r2SCAN on r2SCAN+rVV10 geometries gives a surface N atom (bonded to 3 H and Al; donating 2 H bonds to F, donating an H bond to N; 0.1 Å above the adsorbate-free surface's top heavy atom) beside intact adsorbed WF6 on AlN(10-10) with one NH2 on each surface Al atom and one H on each surface N atom (θ = 1.08 nm⁻²) (remark: at best metastable, as a reacted form is lower; a bond of the surface opens) an atoms-in-molecules (AIM) charge on N in the ground state of -1.51 e and a final-state Bader charge of N, including the core-hole charge of -1.41 e. r2SCAN on r2SCAN+rVV10 geometries predicts that an N atom (in C6H18N3Zr; bonded to 2 C and Zr; one of 3 alike) of reacted Zr(NMe2)4 (split into C6H18FN3Zr (with F from the slab, with no bond to the surface) and C2H6N (on Si)) on β-Si3N4(0001) with 6.0 F and 6.0 NH per nm² (coverage 0.67 per nm²) (remark: other products may be lower) has an atoms-in-molecules (AIM) charge on N in the ground state of -1.32 e, a final-state Bader charge of N, including the core-hole charge of -1.21 e, an increase in the adsorbate's Bader electron population with the core hole (an overestimate of the charge transfer) of 0.09 and a CLS_max − CLS_min for N 1s over like atoms (initial state) of 0.06 eV.